At the HSEsol level, Cu2SnS3 (space group Imm2) (remark: doubtful) shows a computed band gap of 0.59 eV.
At the mBEEF level, Ir3Mg (space group Cmmm) shows a volume per atom of 13.9 Å3/atom.
At the DFT-HSE06 level, Sn<sub>3</sub>Ge<sub>5</sub> (space group Pmm2, No. 25) shows a DOS within ~0.2 eV of E<sub>F</sub> of 0.027 states/eV per atom.
According to GFN1-xTB (tight binding), In3Al2P3As2 (space group Imm2) (remark: without LO-TO splitting) has a top zone-centre optical mode of 394 cm^-1.
At the DFT-r2SCAN level, In<sub>3</sub>AlSbAs<sub>3</sub> (space group Cm, No. 8) shows a ΔH<sub>f</sub> of -0.38 eV per atom.
At the DFT-r2SCAN level, Ti<sub>4</sub>CdAg (space group P4/mmm, No. 123) shows a phonon-limited in-plane resistivity ρ<sub>ab</sub> at 300 K of 55.72 μΩ cm, a 300 K lattice-scattering resistivity along c of 33.65 μΩ cm, an electron-phonon coupling constant λ of 0.364 and an electron MFP at 300 K of 5.357 nm.
According to DFT-r2SCAN, Rh<sub>2</sub>CuNi<sub>3</sub> (space group Cmmm, No. 65) has a DOS within ~0.2 eV of E<sub>F</sub> of 1.071 states/eV per atom, a degree of spin polarisation around E<sub>F</sub> of -55.35 % and a highest spin moment of any atom of 0.899 μB.
According to r2SCAN+SOC, Ga<sub>2</sub>Al<sub>3</sub>P<sub>2</sub>Sb<sub>3</sub> (space group R3m, No. 160) (external pressure of 6 GPa) has a volume per atom of 23.5 Å3/atom.
At the DFT-r2SCAN level, TiMoRh3Co3 (space group P-4m2) shows a resistivity ρ at 300 K of 13.2 μΩ cm.
According to SCAN, Si (space group Ia-3) (-2.4% biaxial strain in the (001) plane) has a strain energy of 15.18 meV per atom and a ⟨σ<sub>∥</sub>⟩ (tension positive) of -5.509 GPa.
According to rev-vdW-DF2, MgAu3B (space group Amm2) has a computed band gap of 0.00 eV.
At the rigid-ion Morse (force field) level, SrCa<sub>4</sub>O<sub>5</sub> (space group C2/m, No. 12) ((001)-plane biaxial strain: -0.8%) shows a strain energy of 1.187 meV per atom and a ⟨σ<sub>∥</sub>⟩ (tension positive) of -1.706 GPa.
At the DFT-HSE06 level, Mg2Si2P3Sb (space group C2) (remark: doubtful: it includes the strain energy of another functional's geometry) shows a ΔH<sub>f</sub> of -0.36 eV per atom.
At the DFT-PBEsol level, BaAg<sub>3</sub>Ge (space group I4mm, No. 107) (constrained to the BaAg<sub>3</sub>Pb lattice) shows a DOS within ~0.2 eV of E<sub>F</sub> of 0.447 states/eV per atom.
According to BLYP, cubic perovskite CsMgCl<sub>3</sub> (external pressure of 2 GPa) has a volume per atom of 26.7 Å3/atom.
According to DFT-HSE06, Ga7As5Sb2 (space group I-4m2) has a computed band gap of 0.87 eV.